Within r2SCAN, Y5Ru2In2 (Cmce) is found to have a mean Bader effective charge Q_B of Y of 1.47 e, a mean Bader effective charge Q_B of Ru of -2.24 e and a mean Bader effective charge Q_B of In of -1.42 e.
Within r2SCAN, Sr3CaTc2N6 (#164) is found to have an E_hull of 43 meV atom⁻¹, a cohesive energy (E_coh) of 4.89 eV per atom and a density ρ of 4.33 g/cm³.
Within r2SCAN+rVV10, KGaSnTe3 (#63) is found to have a magnitude of e²qQ/h at the Ga site of 21.9 MHz, a highest-frequency Ga NQR line of 11.4 MHz, an electric field gradient V_zz at Sn of 0.79 ×10²¹ V/m² and a η of the EFG at Sn of 0.06.
BaMgAgSb2 (#119) was studied in r2SCAN+rVV10, where its plasma frequency equals 3.29 eV, its RMS Fermi velocity equals 5.67 ×10⁵ m/s, its ρ_0 × λ equals 27.8 ×10⁻¹⁶ Ω m², its ω_p,min equals 2.54 eV, its Drude plasma energy (maximum over directions) equals 4.42 eV and its ρλ product along the best axis equals 16.8 ×10⁻¹⁶ Ω m².
copper sulfate (#2) was studied in r2SCAN, where its electron band mass equals 15.00 m_e.
stannite Cu2CdSnSe4 (I-42m) was studied in r2SCAN, where its mean Bader effective charge Q_B of Cu equals 0.42 e, its mean Bader effective charge Q_B of Cd equals 0.79 e, its mean Bader effective charge Q_B of Sn equals 1.21 e and its mean Bader effective charge Q_B of Se equals -0.71 e.
Within r2SCAN, CrMn2GaC (P4/mmm) is found to have a shear elastic modulus of 96.5 GPa, an E of 237 GPa, a ν of 0.23, a density ρ of 6.66 g/cm³, a bulk modulus of elasticity of 146 GPa and an elastic anisotropy (universal index) of 0.38.
Within r2SCAN, Rb2GdIrO6 (#225) is found to have a plasma frequency of 1.33 eV, an RMS Fermi velocity of 1.35 ×10⁵ m/s and a ρ_0 × λ of 39.6 ×10⁻¹⁶ Ω m².
barium zinc pyrophosphate (#2) was studied in r2SCAN, where its hole mass 27° off the a-axis equals 4.6 m_e, its effective mass of holes at 27° to the ac-plane normal equals 7.9 m_e and its valence-band hole effective mass at an angle of 6° to the reciprocal axis c* equals 47 m_e.
ordered Ta0.3Nb0.7 (#12) was studied in r2SCAN, where its spectral position of the reflectivity minimum equals 580 nm and its reflectivity at the bottom of the spectral dip equals 48 %.
SrFe3Si2 (P63/mmc) was studied in r2SCAN, where its ε″ (interband, 3 eV) equals 9.4 and its ε″ (interband, 5 eV) equals 5.4.
Pb2BiTaO6 (#148) was studied in r2SCAN, where its formation energy from the elements equals -1.9 eV per atom.
Within r2SCAN+U, Zn2NiMn3O8 (#12) is found to have an electron band mass of 0.94 m_e.
ScMgZnSn (#47) was studied in r2SCAN, where its formation energy from the elements equals -0.4 eV per atom.
Within r2SCAN, La2ScIn (#123) is found to have a magnitude of e²qQ/h at the Sc site of 1.76 MHz, a highest-frequency Sc NQR line of 0.377 MHz, an electric field gradient V_zz at In of -0.36 ×10²¹ V/m², a η of the EFG at In of 0.00, a magnitude of e²qQ/h at the In site of 6.78 MHz and a highest-frequency In NQR line of 1.13 MHz.
ScNiRhAl (#216) was studied in r2SCAN, where its Re ε_r at 633 nm wavelength equals -0.54 and its imaginary permittivity ε″ at 633 nm equals 8.5.